Computed values

Compound; Case; Method; Remark; Result
bare β-Si3N4(0001); "C atom (in C4H11NSi; bonded to 2 H and Si, and to Si of the surface) of reacted SiMe3(NMe2) (split into C4H11NSi (on N and Si), H (on N) and CH3 (on Si)), coverage 0.67 per nm²"; r2SCAN ΔSCF on r2SCAN+rVV10 geometries; "not checked against measurements; the surface is metastable, as it has a lower form; other products may be lower"; "binding-energy offset of the C 1s XPS peak from that of C bonded to 3 H and one Si in gas-phase N-(trimethylsilyl)dimethylamine -0.14 eV; initial-state term of the carbon 1s core-level shift (CLS), taking carbon bonded to 3 H and Si in an isolated (CH₃)₃SiN(CH₃)₂ molecule as zero 1.77 eV; screening part of the carbon 1s core-level shift measured from C with 3 H and one Si as bonded neighbours in SiMe3(NMe2) vapour -1.91 eV"
clean α-Al2O3(0001); "C atom (in C3H9Si; bonded to 3 H and Si; C-Si 1.90 Å) of the adsorbed product of the step SiMe3Cl → SiMe3* + Cl*, surface concentration Γ = 0.73 nm⁻²"; r2SCAN ΔSCF on r2SCAN+rVV10 geometries; "not checked against measurements; the product may have lower forms"; "C 1s BE shift referenced to C attached to 3 H and one Si in chlorotrimethylsilane vapor -0.64 eV; initial-state part of the C 1s shift (relative to C bonded to 3 H and Si in gaseous SiMe3Cl) 0.49 eV; final-state (screening) part of the C 1s shift (relative to C bonded to 3 H and Si in gaseous SiMe3Cl) -1.13 eV"
hydroxylated m-HfO2(-111) with terminal and bridging OH coverages of 2.3 and 2.3 nm⁻²; C atom (bonded to 2 H, C and Ru, and to Hf of the surface) of intact adsorbed (2,4-dimethylpentadienyl)(ethylcyclopentadienyl)ruthenium, surface concentration Γ = 0.76 nm⁻²; PBEsol ΔSCF on r2SCAN+rVV10 geometries; not checked against measurements; core-level C 1s binding-energy shift (relative to C bonded to 2 H, C and Ru in gaseous Ru(EtCp)(dmpd)) -0.21 eV
hydroxyl-covered monoclinic ZrO2(-111) with a bridging OH density of 4.5 × 10¹⁴ cm⁻²; "C atom (in C7H12HfNO; bonded to H, 2 C and Hf; one of 5 alike) of the adsorbed product of the step O-Hf(C5H5)(NMe2)2* + H2O → O-Hf(C5H5)(NMe2)(OH)* + HNMe2 (earlier: HfCp(NMe2)3 binds at O-H and loses NMe2 as HNMe2), surface concentration Γ = 0.75 nm⁻²"; HSE06 ΔSCF on r2SCAN+rVV10 geometries; "not checked against measurements; the product may have lower forms"; C 1s core-level shift (CLS) referenced to the C atom with H, 2 C and Hf neighbors in an isolated HfCp(NMe2)3 molecule -0.37 eV
bare Ru(0001); "C atom (in C5H7CuO2; bonded to 3 H and C; C-C 1.50 Å) of the adsorbed product of the step Cu(acac)2 → Cu(acac)* + acac*, coverage 0.99 per nm²"; RPBE ΔSCF on r2SCAN+rVV10 geometries; "not checked against measurements; the product may have lower forms"; C 1s binding energy shift relative to C bonded to 4 H in gas-phase CH4, with the work function of the adsorbate-free surface added -1.03 eV
bare Pnma-NiSi(010) (shortest cell edge along b); C atom (bonded to O, and to Ni of the surface) of intact adsorbed CO, surface concentration Γ = 0.89 nm⁻²; PBEsol ΔSCF on r2SCAN+rVV10 geometries; "not checked against measurements; the thin slab distorts; the surface is metastable, as it has a lower form"; ΔEB(C 1s) relative to O-bonded C in CO gas with the surface's pre-adsorption work function added -5.42 eV
clean Rh(111); "C atom (in CH3Zn; bonded to 3 H and Zn) of reacted ZnMe2 (split into CH3Zn (on Rh) and CH3 (on Rh)), surface concentration Γ = 1.01 nm⁻²"; r2SCAN ΔSCF on r2SCAN+rVV10 geometries; "not checked against measurements; other products may be lower; a charge-transfer final state, so the main line may lie higher"; "core-level C 1s binding-energy shift (relative to C bonded to 3 H and Zn in gaseous ZnMe2, after adding the adsorbate-free surface's work function) -1.62 eV; final-state (screening) part of the C 1s shift (relative to C bonded to 3 H and Zn in gaseous ZnMe2, after adding the adsorbate-free surface's work function) -2.24 eV"
α-cristobalite SiO2(101) with 4.9 single silanols per nm²; "C atom (in C7H20HfN3; bonded to 3 H and N; one of 3 alike) of the adsorbed product of the step O-Hf(NEtMe)3* + MeNH2 → O-Hf(NHMe)(NEtMe)2* + HNEtMe (earlier: Hf(NEtMe)4 binds at O-H and loses NEtMe as HNEtMe), coverage 0.61 per nm²"; PBEsol ΔSCF on r2SCAN+rVV10 geometries; "not checked against measurements; the product may have lower forms"; core-level C 1s binding-energy shift (relative to C bonded to 3 H and N in gaseous MeNH2) -0.83 eV
clean Mo(110); "C atom (bonded to 3 C and Ru; C-C 1.41 to 1.50 Å, C-Ru 2.20 Å; one of 2 alike) of intact adsorbed (2,4-dimethylpentadienyl)(ethylcyclopentadienyl)ruthenium, surface concentration Γ = 0.89 nm⁻²"; r2SCAN ΔSCF on r2SCAN+rVV10 geometries; "not checked against measurements; partly dissociated, with a bond stretched by over 18%"; "core-level C 1s binding-energy shift (relative to C bonded to 3 C and Ru in gaseous Ru(EtCp)(dmpd), 1.43, 1.43, 1.51 and 2.15 Å from its heavy neighbours, after adding the adsorbate-free surface's work function) -0.73 eV; initial-state part of the C 1s shift (relative to C bonded to 3 C and Ru in gaseous Ru(EtCp)(dmpd), 1.43, 1.43, 1.51 and 2.15 Å from its heavy neighbours, after adding the adsorbate-free surface's work function) 1.61 eV; final-state (screening) part of the C 1s shift (relative to C bonded to 3 C and Ru in gaseous Ru(EtCp)(dmpd), 1.43, 1.43, 1.51 and 2.15 Å from its heavy neighbours, after adding the adsorbate-free surface's work function) -2.34 eV"
clean AlN(10-10); "C atom (in C2H5S; bonded to 2 H, C and S) of reacted EtSH (split into C2H5S (on Al) and H (on N)), surface concentration Γ = 1.08 nm⁻²"; r2SCAN ΔSCF on r2SCAN+rVV10 geometries; "not checked against measurements; other products may be lower"; "core-level C 1s binding-energy shift (relative to C bonded to 2 H, C and S in gaseous EtSH) -1.69 eV; initial-state part of the C 1s shift (relative to C bonded to 2 H, C and S in gaseous EtSH) -0.17 eV; final-state (screening) part of the C 1s shift (relative to C bonded to 2 H, C and S in gaseous EtSH) -1.52 eV"
bare RuAl(110); "C atom (bonded to H and 2 C, and to Ru of the surface; one of 4 alike) of intact adsorbed HfCp(NMe2)3, coverage 1.00 per nm²"; r2SCAN ΔSCF on r2SCAN+rVV10 geometries; "not checked against measurements; partly dissociated, with a bond stretched by over 18%; at best metastable, as a reacted form is lower"; "core-level C 1s binding-energy shift (relative to C bonded to H, 2 C and Hf in gaseous HfCp(NMe2)3, after adding the adsorbate-free surface's work function) -1.37 eV; initial-state part of the C 1s shift (relative to C bonded to H, 2 C and Hf in gaseous HfCp(NMe2)3, after adding the adsorbate-free surface's work function) 1.19 eV; final-state (screening) part of the C 1s shift (relative to C bonded to H, 2 C and Hf in gaseous HfCp(NMe2)3, after adding the adsorbate-free surface's work function) -2.56 eV"
clean Cu(111); "C atom (bonded to 3 H and Si; one of 3 alike) of intact adsorbed SiMe3(OMe), surface concentration Γ = 1.14 nm⁻²"; r2SCAN ΔSCF on r2SCAN+rVV10 geometries; "not checked against measurements; the hole is probably overscreened in this small cell"; "core-level C 1s binding-energy shift (relative to C bonded to 3 H and Si in gaseous SiMe3(OMe), after adding the adsorbate-free surface's work function) -0.88 eV; final-state (screening) part of the C 1s shift (relative to C bonded to 3 H and Si in gaseous SiMe3(OMe), after adding the adsorbate-free surface's work function) -2.03 eV"
Ir(111) slab with a p(2×2) array of O adatoms in threefold fcc positions (¼ monolayer); "C atom (in C2H5; bonded to 2 H and C, and to Ir of the surface) of reacted ZnEt2 (split into C2H5Zn (on Ir) and C2H5 (on Ir)), surface concentration Γ = 0.98 nm⁻²"; RPBE ΔSCF on r2SCAN+rVV10 geometries; "not checked against measurements; other products may be lower"; core-level C 1s binding-energy shift (relative to C bonded to 2 H, C and Zn in gaseous ZnEt2, after adding the adsorbate-free surface's work function) -1.14 eV
SiO2/4H-SiC(11-20); "C atom (bonded to 3 Si at 1.79 to 1.81 Å; 0.0 Å from the defect's centre; 0.8 Å into the 4H-SiC from the interface) at a C dangling bond (backed by three Si) (charge -1; 0.8 Å into the 4H-SiC from the interface) in a stack"; r2SCAN ΔSCF on HSE06 geometries; "atoms' shifts narrowly missed their lab check; one small model of the interface"; C 1s binding energy shift with respect to the average in the interior of defect-free 4H-SiC -2.00 eV
(2×1)-reconstructed Si(100) surface with each dimer atom capped by one F; "C atom (in C4H10Ga; bonded to 3 H and C; one of 2 alike) of reacted GaEt3 (split into C4H10FGa (with F from the slab, with no bond to the surface) and C2H5 (on Si)), surface concentration Γ = 0.85 nm⁻²"; PBEsol ΔSCF on r2SCAN+rVV10 geometries; "not checked against measurements; other products may be lower"; ΔBE(C 1s) vs. C bonded to 3 H and C in GaEt3(g) 0.17 eV
hydroxylated anatase TiO2 (001) facet with 4.7 singly coordinated OH groups per nm²; "C atom (in C8H25HfN4; bonded to 3 H and N; one of 8 alike) of reacted Hf(NMe2)4 (turned into C8H25HfN4 (with H from the slab, on O and Ti)), surface concentration Γ = 0.78 nm⁻²"; PBEsol ΔSCF on r2SCAN+rVV10 geometries; "not checked against measurements; the real surface's full reconstruction is left out; other products may be lower"; C 1s binding energy shift relative to C bonded to 3 H and one N in gas-phase TDMAH -0.37 eV
clean MgO(100); C atom (bonded to 3 H and C) of intact adsorbed EtOH, surface concentration Γ = 0.71 nm⁻²; PBEsol ΔSCF on r2SCAN+rVV10 geometries; not checked against measurements; core-level C 1s binding-energy shift (relative to C bonded to 3 H and C in gaseous EtOH) -0.85 eV
bare Ge(100), with buckled dimers (p(2×2)); C atom (bonded to 3 H and O) of intact adsorbed MeOH, coverage 0.78 per nm²; r2SCAN ΔSCF on r2SCAN+rVV10 geometries; "not checked against measurements; less sure, as electrons probably drifted into a level that the hole pulls down"; "C 1s ΔBE vs. C bonded to 3 H and O in MeOH gas -0.76 eV; final-state (screening) part of the C 1s shift (relative to C bonded to 3 H and O in gaseous MeOH) -2.33 eV"
clean W(110); "C atom (in C2H5; bonded to 3 H and C, and to W of the surface) of reacted ZnEt2 (split into C2H5Zn (on W) and C2H5 (on W)), surface concentration Γ = 0.88 nm⁻²"; PBEsol ΔSCF on r2SCAN+rVV10 geometries; "not checked against measurements; other products may be lower"; ΔBE (C 1s, adsorbate-free surface WF added) vs. C bonded to 3 H and C in DEZn gas -0.52 eV
clean NiAl(110); C atom (bonded to 2 F, and to Ni of the surface) of intact adsorbed CF2, surface concentration Γ = 1.08 nm⁻²; RPBE ΔSCF on r2SCAN+rVV10 geometries; "not checked against measurements; at best metastable, as a reacted form is lower"; C 1s binding energy shift relative to C bonded to 2 F in gas-phase CF2, with the work function of the adsorbate-free surface added -6.24 eV
clean C54-TiSi2(001) slab; "C atom (bonded to H and 2 C, and to Ti of the surface; one of 2 alike) of intact adsorbed thiophene, surface concentration Γ = 0.64 nm⁻²"; r2SCAN ΔSCF on r2SCAN+rVV10 geometries; "not checked against measurements; the thin slab distorts; the surface is metastable, as it has a lower form"; "core-level C 1s binding-energy shift (relative to C bonded to H and 2 C in gaseous thiophene, after adding the adsorbate-free surface's work function) -2.37 eV; initial-state part of the C 1s shift (relative to C bonded to H and 2 C in gaseous thiophene, after adding the adsorbate-free surface's work function) 0.81 eV; final-state (screening) part of the C 1s shift (relative to C bonded to H and 2 C in gaseous thiophene, after adding the adsorbate-free surface's work function) -3.18 eV"
bare a-InGaZnO4; "C atom (in CH3; bonded to 3 H, and to In of the surface) of reacted (3-dimethylaminopropyl)dimethylindium (split into C6H15InN (on O) and CH3 (on In)), surface concentration Γ = 0.86 nm⁻²"; PBEsol ΔSCF on r2SCAN+rVV10 geometries; "not checked against measurements; one small patch, and a learned potential made the glass; other products may be lower"; core-level C 1s binding-energy shift (relative to C bonded to 3 H and In in gaseous InMe2(dmp)) 0.70 eV